B2GP-PLYP-D3(BJ)//ωB97X-D3(BJ) run on dissociative ionization of gas-phase NiCl2(NH3) by electron impact to give NiCl(NH3)⁺ + Cl + 2e⁻ (remark: not checked against measurements) finished: thermodynamic threshold (T = 0 K) = 11.11 eV
r2SCAN-D4//ωB97X-D3(BJ) run on gas-phase dissociative ionization e⁻ + SnH2(OMe)2 → SnH2(OMe)⁺ + OCH3 + 2 e⁻ (remark: not checked against measurements) finished: thermodynamic threshold (T = 0 K) = 10.47 eV
B2GP-PLYP-D3(BJ)//ωB97X-D3(BJ) run on dissociative ionization of gas-phase GeCl(NH2)2 by electron impact to give Ge(NH2)2⁺ + Cl + 2e⁻ (remark: not checked against measurements) finished: thermodynamic threshold (T = 0 K) = 10.63 eV
r2SCAN-D4//ωB97X-D3(BJ) run on the gas-phase dissociative ionization e⁻ + SiMe3F → SiMe2F⁺ + CH3 + 2 e⁻ (remark: not checked against measurements) finished: thermodynamic threshold (T = 0 K) = 10.58 eV
B2GP-PLYP-D3(BJ)//ωB97X-D3(BJ) run on the gas-phase dissociative ionization e⁻ + TaF5(OH2) → TaF4(OH2)⁺ + F + 2 e⁻ (remark: not checked against measurements) finished: thermodynamic threshold (T = 0 K) = 12.84 eV
B2GP-PLYP-D3(BJ)//ωB97X-D3(BJ) run on dissociative ionization of gas-phase MoCl3Br2 by electron impact to give MoCl2Br2⁺ + Cl + 2e⁻ (remark: not checked against measurements) finished: thermodynamic threshold (T = 0 K) = 10.37 eV
B2GP-PLYP-D3(BJ)//ωB97X-D3(BJ) run on formation of the SiClBrI⁺/Cl⁻ ion pair in electron collisions with free SiCl2BrI molecules (remark: not checked against measurements) finished: thermodynamic threshold (T = 0 K) = 8.38 eV
B2GP-PLYP-D3(BJ)//ωB97X-D3(BJ) run on NiBr⁻ + O dissociation channel of electron attachment to an isolated NiOBr molecule (remark: not checked against measurements; a ground state's spin is unsure; an electronic state is unsure) finished: thermodynamic threshold (T = 0 K) = 1.88 eV
CCSD(T)//ωB97X-D3(BJ) run on dissociative ionization of gas-phase CF2ICF2I by electron impact to give CF2ICFI⁺ + F + 2e⁻, parent molecule: tetrafluoro-1,2-diiodoethane finished: thermodynamic threshold (T = 0 K) = 12.90 eV
ωB97M-V//ωB97X-D3(BJ) run on the gas-phase dissociative electron attachment e⁻ + TeH(CF3) → Te(CF3) + H⁻ (remark: not checked against measurements) finished: thermodynamic threshold (T = 0 K) = 1.95 eV
ωB97M-V//ωB97X-D3(BJ) run on the gas-phase dissociative ionization e⁻ + WOCl4(OH2) → WCl4(OH2) + O⁺ + 2 e⁻ (remark: not checked against measurements) finished: thermodynamic threshold (T = 0 K) = 19.50 eV
B2GP-PLYP-D3(BJ)//ωB97X-D3(BJ) run on IrH⁻ + H dissociation channel of electron attachment to an isolated IrH2 molecule (remark: not checked against measurements; spin-contaminated) finished: thermodynamic threshold (T = 0 K) = 1.82 eV
CCSD(T)//ωB97X-D3(BJ) run on F⁻ production by DEA to gas-phase MoF3Cl with MoF2Cl as the neutral fragment (remark: not checked against measurements) finished: thermodynamic threshold (T = 0 K) = 1.17 eV
PBE0-D3(BJ)//ωB97X-D3(BJ) run on electron-impact ion-pair formation from gas-phase Rh(CO)2(NO) producing Rh(CO)(NO)⁻ and CO⁺ (remark: not checked against measurements) finished: thermodynamic threshold (T = 0 K) = 13.99 eV
PBE0-D3(BJ)//ωB97X-D3(BJ) run on the gas-phase dissociative electron attachment e⁻ + WCl5(OH2) → WCl4(OH2) + Cl⁻ (remark: not checked against measurements) finished: thermodynamic threshold (T = 0 K) = -0.81 eV
PBE0-D3(BJ)//ωB97X-D3(BJ) run on gas-phase ion-pair formation e⁻ + GeF4(SMe2) → GeF3(SMe2)⁺ + F⁻ + e⁻ (remark: not checked against measurements) finished: thermodynamic threshold (T = 0 K) = 8.43 eV